Ge replacing Si (GeSi) (site 2 of 3) in La2Pt3NiSi4 in C222 (1 in 12) was studied in r2SCAN, where its electronic density of states near the Fermi level (within about 0.4 eV) equals 0.507 states/eV per atom.

Si replacing Ge (SiGe) (next to 2 Ge, 5 Hf and 4 Mo) in Hf5Mo5Ge6 in P321 (1 in 12) was studied in PBEsol, where its electronic density of states near the Fermi level (within about 0.4 eV) equals 0.667 states/eV per atom.

A neutral vacancy on the Rh sublattice (VRh) in Ti5Rh3 in Im-3m (32-atom cell) was studied in OFR2, where its electronic density of states near the Fermi level (within about 0.4 eV) equals 1.088 states/eV per atom.

Within r2SCAN, a neutral vacancy on the Zn sublattice (VZn) (5-fold site) in Ca2Zn3Ga4Al in P-4m2 (40-atom cell) is found to have an electronic density of states near the Fermi level (within about 0.4 eV) of 0.300 states/eV per atom.

Within HSEsol, Y3C in Immm is found to have an electronic density of states near the Fermi level (within about 0.4 eV) of 0.815 states/eV per atom.

Within r2SCAN+rVV10, a neutral Ni antisite on the Hf site (NiHf) in Hf2CoNi3Si4 in P-4m2 (40-atom cell) is found to have an electronic density of states near the Fermi level (within about 0.4 eV) of 0.501 states/eV per atom, a degree of spin polarisation around E_F of 3.35 %, a net spin magnetisation per cell of 4.11 Bohr magnetons and a largest atomic spin magnetic moment of 0.877 Bohr magnetons.

Within LDA, Na19Li12Mg in Fm-3m is found to have an electronic density of states near the Fermi level (within about 0.4 eV) of 0.499 states/eV per atom.

Neutral interstitial O (O(i)) in Zr5In3 in P63/mcm (32-atom cell) was studied in HSE06, where its electronic density of states near the Fermi level (within about 0.4 eV) equals 0.722 states/eV per atom.

Hf5ZrC3N3 in Amm2 was studied in SCAN, where its electronic density of states near the Fermi level (within about 0.4 eV) equals 0.210 states/eV per atom.

Within LDA, ZrTa2AlC2 in P63/mmc is found to have an electronic density of states near the Fermi level (within about 0.4 eV) of 0.290 states/eV per atom.

NbWS4 in R3m was studied in rev-vdW-DF2, where its electronic density of states near the Fermi level (within about 0.4 eV) equals 0.366 states/eV per atom.

Fe2CoGa in P4/mmm was studied in PBEsol, where its electronic density of states near the Fermi level (within about 0.4 eV) equals 0.819 states/eV per atom, its degree of spin polarisation around E_F equals -58.04 % and its largest atomic spin magnetic moment equals 2.456 Bohr magnetons.

Within BEEF-vdW, Ag3TeS3 in P21/m is found to have an electronic density of states near the Fermi level (within about 0.4 eV) of 0.245 states/eV per atom.

Within PBEsol, LaTiSi in P4/nmm is found to have an electronic density of states near the Fermi level (within about 0.4 eV) of 1.180 states/eV per atom.

Ag replacing Pb (AgPb) (11-fold site) in Ba3Pb5 in Cmcm (1 in 20) was studied in HSE06, where its electronic density of states near the Fermi level (within about 0.4 eV) equals 0.456 states/eV per atom.

Zr4CoNi in I422 was studied in LDA, where its electronic density of states near the Fermi level (within about 0.4 eV) equals 1.219 states/eV per atom.